We ran DFT (PBE) on intermetallic CuZr [Cm] ((100) in-plane biaxial strain of +2%, no out-of-plane cell relaxation) and found that its D(E) averaged from about 0.2 eV below to about 0.2 eV above E_F is 1.085 states/eV per atom.
We ran WC on B2 CoFe [Pm3̄m] (under uniaxial strain of -3% in the [110] direction, other dimensions fixed) and found that its D(E) averaged from about 0.2 eV below to about 0.2 eV above E_F is 0.742 states/eV per atom, its Fermi-surface average of v_F is 3.408 10⁵ m/s, its degree of spin polarisation around E_F is -62.38 % and its maximum local spin moment is 2.744 μB. In experiments on unstrained CoFe (Pm-3m), the ordered moment is 2.9 μB (for Fe).
When TaMoN₂ (tantalum molybdenum nitride) [P3̄m1] is calculated with DFT-LDA, the D(E) averaged from about 0.2 eV below to about 0.2 eV above E_F is 0.386 states/eV per atom and the Fermi-surface average of v_F is 6.287 10⁵ m/s.
When TiNbCN [P4/mmm] (in the HfNbCN lattice) is calculated with WC, the D(E) averaged from about 0.2 eV below to about 0.2 eV above E_F is 0.437 states/eV per atom and the Fermi-surface average of v_F is 6.487 10⁵ m/s.
We ran DFT (PBEsol) on intermetallic WNi [P4/mmm] and found that its D(E) averaged from about 0.2 eV below to about 0.2 eV above E_F is 0.895 states/eV per atom and its Fermi-surface average of v_F is 4.249 10⁵ m/s.
We ran DFT (PBE) on intermetallic Ni₅Zn₄Ga [P4/m] and found that its D(E) averaged from about 0.2 eV below to about 0.2 eV above E_F is 0.530 states/eV per atom.
When WCrB₈ (tungsten chromium boride) [C2/m] (+0.8% biaxial strain parallel to (010)) is calculated with WC, the D(E) averaged from about 0.2 eV below to about 0.2 eV above E_F is 0.108 states/eV per atom.
We ran r2SCAN meta-GGA on Cu₂PbNP [P4/mmm] (external pressure of 6 GPa) and found that its D(E) averaged from about 0.2 eV below to about 0.2 eV above E_F is 0.537 states/eV per atom.
When intermetallic Ni₃Sn₂Bi₂ [C2/m] (-3% biaxial strain parallel to (010)) is calculated with DFT-LDA (remark: doubtful: the k-mesh, or the interpolation on it, may be too coarse), the D(E) averaged from about 0.2 eV below to about 0.2 eV above E_F is 0.434 states/eV per atom.
When intermetallic Ru₃Co [Pmm2] is calculated with DFT (PBEsol), the D(E) averaged from about 0.2 eV below to about 0.2 eV above E_F is 1.040 states/eV per atom, the Fermi-surface average of v_F is 3.623 10⁵ m/s, the degree of spin polarisation around E_F is 2.88 % and the maximum local spin moment is 0.450 μB.
We ran PBE+D3(BJ)+U on Sr₂CuO₂Br₂ [I4/mmm] and found that its D(E) averaged from about 0.2 eV below to about 0.2 eV above E_F is 0.125 states/eV per atom.
We ran PBE+D3(BJ) on NbMoS₃Se [P3m1] (external pressure of 1 GPa) and found that its D(E) averaged from about 0.2 eV below to about 0.2 eV above E_F is 0.462 states/eV per atom.
We ran DFT (PBEsol) on GdPd3 [Pm-3m] (+0.8% biaxial strain in the (110) plane) (remark: doubtful) and found that its D(E) averaged from about 0.2 eV below to about 0.2 eV above E_F is 0.442 states/eV per atom and its degree of spin polarisation around E_F is -2.70 %.
We ran DFT (PBEsol) on intermetallic K₂Al₃Ga₃ [R3m] (in the K₂In₃Ga₃ lattice) and found that its D(E) averaged from about 0.2 eV below to about 0.2 eV above E_F is 0.274 states/eV per atom.
We ran DFT (PBEsol) on AsTe [P6₃/mmc] (hexagonal wurtzite as starting point) (remark: doubtful) and found that its D(E) averaged from about 0.2 eV below to about 0.2 eV above E_F is 0.571 states/eV per atom.
When titanium monosulfide [R3̄m] is calculated with r2SCAN meta-GGA, the D(E) averaged from about 0.2 eV below to about 0.2 eV above E_F is 0.783 states/eV per atom.
We ran rVV10 on NiCu2Al [F-43m] (at 1.5 GPa) and found that its D(E) averaged from about 0.2 eV below to about 0.2 eV above E_F is 0.413 states/eV per atom and its Fermi-surface average of v_F is 7.947 10⁵ m/s.
We ran WC on intermetallic ZrTi₅ [P6̄m2] (external pressure of 5 GPa) and found that its D(E) averaged from about 0.2 eV below to about 0.2 eV above E_F is 0.972 states/eV per atom.
When PbMo₃C₂Ge₂ [Cmm2] is calculated with r2SCAN meta-GGA, the D(E) averaged from about 0.2 eV below to about 0.2 eV above E_F is 0.632 states/eV per atom.
When CaCdO2 [P4/mmm] is calculated with DFT (PBE), the D(E) averaged from about 0.2 eV below to about 0.2 eV above E_F is 0.088 states/eV per atom.
We ran r²SCAN+rVV10 on RbCuMnN₂ (rubidium copper manganese nitride) [P4̄m2] and found that its D(E) averaged from about 0.2 eV below to about 0.2 eV above E_F is 0.334 states/eV per atom, its degree of spin polarisation around E_F is 99.99 % and its maximum local spin moment is 3.397 μB.
When Ta₂VN₃ (tantalum vanadium nitride) [P6̄] is calculated with LAK (remark: doubtful), the D(E) averaged from about 0.2 eV below to about 0.2 eV above E_F is 0.164 states/eV per atom.
When gallium phosphide [P4/mmm] is calculated with DFT (PBE), the D(E) averaged from about 0.2 eV below to about 0.2 eV above E_F is 0.510 states/eV per atom and the Fermi-surface average of v_F is 11.01 10⁵ m/s.
When intermetallic SmCo₂Al₃ [P6/mmm] ((0001) in-plane biaxial strain of +1.5%, no out-of-plane cell relaxation) is calculated with DFT (PBEsol) (remark: doubtful: the cells may be in different spin or electronic states, so their differences needn't come from the stated change), the D(E) averaged from about 0.2 eV below to about 0.2 eV above E_F is 2.074 states/eV per atom and the degree of spin polarisation around E_F is 68.60 %.